Computed values

## 3-fold coordinated V_O in HfO2 for Δμ(O) = −3 eV
VASP (PBEsol, Makov-Payne) results
ionic relaxation energy for the first excess electron: 1.08 eV
effective correlation energy U_eff: 0.479 eV
E_B: 0.000 eV